DFT results

Formula & Symmetry & Functional & ρ$_{RPA}$ [g cm⁻³] \\
\hline
RbLaO2 & R-3m & derived from the RPA on the volume (on PBEsol's orbitals) & 5.41 \\